We ran r2SCAN on tetragonal Au5Cu3 (space group No. 123) and found that its near-Fermi-level density of states (DOS, window half-width ≈ 0.2 eV) is 0.287 states/eV per atom.
When an ultrathin sheet of plumboselite (Pb3SeO5) (1 layer) is calculated with r2SCAN (remark: doubtful: it includes the strain energy of another functional's geometry), the formation energy from the elements is -1.12 eV/atom.
When neutral interstitial P (P_i) in monoclinic In2GaAlP4 (space group No. 6) (32-atom cell, from the pure elements) is calculated with r2SCAN, the formation enthalpy is 3.45 eV.
We ran BLYP on the (100) surface of Cu2GeSSe2 (space group Imm2) (11.7 Å film) (remark: doubtful: it includes the strain energy of another functional's geometry) and found that its surface formation energy is 0.13 J m⁻².
When tetragonal Hf3TiPd2 (space group No. 99) is calculated with PBEsol, the near-Fermi-level density of states (DOS, window half-width ≈ 0.4 eV) is 0.696 states/eV per atom.
We ran r2SCAN on orthorhombic Ir29PtAl6 (space group No. 65) and found that its near-Fermi-level density of states (DOS, window half-width ≈ 0.4 eV) is 0.815 states/eV per atom.
When the orthorhombic WMo3C4(100) surface (space group No. 31) (4.3 Å film) is calculated with HSE06, the calculated E_g is 0.00 eV.
We ran LDA on monoclinic WMoSe2Te2 (space group No. 12) (remark: doubtful) and found that its electron effective mass m* is 0.53 m_0.
When Tl substituting for In (Tl_In) (site 2 of 3) in monoclinic In3Ga2Al3P8 (space group No. 6) (16.7% Tl) is calculated with HSE06, the cell length a is 6.901 Å, the unit-cell edge length b is 3.984 Å, the lattice parameter c is 13.25 Å, the average distance from the impurity site to the 4 nearest atoms is 2.548 Å and the relative change in volume per atom is 0.338 %.
When the neutral Cs vacancy (V_Cs) in monoclinic CsCuCdSe2 (space group No. 12) (30-atom cell, from the pure elements) is calculated with r²SCAN+D4 (remark: doubtful: it includes the strain energy of another functional's geometry), the formation enthalpy is 3.46 eV.
We ran PBEsol on the tetragonal V3Mo2Rh(110) surface (space group No. 123) (4.3 Å film) and found that its near-Fermi-level density of states (DOS, window half-width ≈ 0.2 eV) is 1.375 states/eV per atom.
We ran r2SCAN on the rhombohedral CoNi3Cu3(11-20) surface (space group No. 160) (3.7 Å film) and found that its calculated E_g is 0.00 eV.
When monoclinic NiSiO3 (nickel metasilicate) (space group No. 15) is calculated with BEEF-vdW, the calculated E_g is 1.08 eV.
When the orthorhombic Sc3Rh(010) surface (space group No. 62) (4.2 Å film) is calculated with HSE06, the near-Fermi-level density of states (DOS, window half-width ≈ 0.2 eV) is 0.540 states/eV per atom.
When Se substituting for Cl (Se_Cl) (12-fold site) in hexagonal Ba2SrCl6 (space group No. 189) (1 in 36) is calculated with HSE06, the energy of substitution is 3.35 eV.
When Ge substituting for P (Ge_P) (next to 1 B) in monoclinic GaBPSb (space group No. 8) (1 in 6) is calculated with LDA, the near-Fermi-level density of states (DOS, window half-width ≈ 0.4 eV) is 0.123 states/eV per atom.
We ran HSE06 on monoclinic Bi2Fe4SO8 (space group No. 6) (far pair) (remark: not the ground state) and found that its calculated width of the largest electronic gap close to E_F is 2.033 eV, its calculated energy gap between occupied and unoccupied states is 2.033 eV, its net spin magnetisation per cell is 40 μB and its maximum local spin moment is 4.199 μB.
We ran GAM on Fr2KAlCl6 (space group Fm-3m) and found that its relative permittivity ε_r (electronic contribution, averaged over directions) is 2.711, its orientationally averaged refractive index in the long-wavelength limit is 1.647 and its extraordinary minus ordinary refractive index is 0.000.
When neutral antisite Mo on the Zr sublattice (Mo_Zr) (3-fold site) in trigonal ZrMoCN (space group No. 143) (36-atom cell) is calculated with r2SCAN, the mean radial shift ⟨Δr⟩ of the defect's first neighbours (negative if inward) is -0.188 Å and the maximum host-atom displacement is 0.188 Å.
We ran PBEsol on tetragonal IrCu2Al3 (space group No. 123) and found that its near-Fermi-level density of states (DOS, window half-width ≈ 0.4 eV) is 0.320 states/eV per atom.
We ran PBEsol on Sb substituting for Sn (6-fold site) in YV6Sn6 (space group P6/mmm) (1 in 18) and found that its near-Fermi-level density of states (DOS, window half-width ≈ 0.4 eV) is 0.646 states/eV per atom.
We ran vdW-DF2 on MgPb4S2Se3 (space group R3m) and found that its electron effective mass m* is 0.26 m_0.
We ran PBEsol on the trigonal HfNb2C3(10-10) surface (space group No. 164) (8.3 Å film) and found that its vacuum work function is 4.27 eV.
When orthorhombic BaSrAu2Sn2 (space group No. 44) is calculated with vdW-DF2 (remark: doubtful: it includes the strain energy of another functional's geometry), the formation energy from the elements is -0.63 eV/atom.
When tetragonal Ta8Pt (space group No. 139) is calculated with r²SCAN+SOC (remark: doubtful: it includes the strain energy of another functional's geometry), the formation energy from the elements is -0.21 eV/atom.
When Sn substituting for Sb (Sn_Sb) in trigonal Ba3MnSb2O9 (space group No. 164) (1 in 4) is calculated with PBEsol, the near-Fermi-level density of states (DOS, window half-width ≈ 0.4 eV) is 0.116 states/eV per atom, the spin polarization near the Fermi level is 60.95 %, the net spin magnetisation per cell is 8.525 μB and the maximum local spin moment is 3.888 μB.
When the (100) surface of Ni3Al2 (space group Fdd2) (8.4 Å film) is calculated with r2SCAN, the near-Fermi-level density of states (DOS, window half-width ≈ 0.2 eV) is 0.646 states/eV per atom.
We ran HISS on tetragonal TaFePt2 (space group No. 139) and found that its calculated E_g is 0.00 eV.
When tetragonal MnPt4Pd3 (space group No. 139) is calculated with HISS, the near-Fermi-level density of states (DOS, window half-width ≈ 0.4 eV) is 0.441 states/eV per atom, the spin polarization near the Fermi level is -39.25 % and the maximum local spin moment is 4.429 μB.
When monoclinic NaAgCd2In2S6 (space group No. 6) is calculated with vdW-DF-C09, the electron effective mass m* is 0.13 m_0.
When the rhombohedral LaYBiTe(11-20) surface (space group No. 160) (4.5 Å film) is calculated with HSE06, the vacuum work function is 3.03 eV.
When the neutral Sn vacancy (V_Sn) (4-fold site) in cubic Co3Sn7 (space group No. 229) (40-atom cell) is calculated with HSE06, the near-Fermi-level density of states (DOS, window half-width ≈ 0.4 eV) is 0.318 states/eV per atom.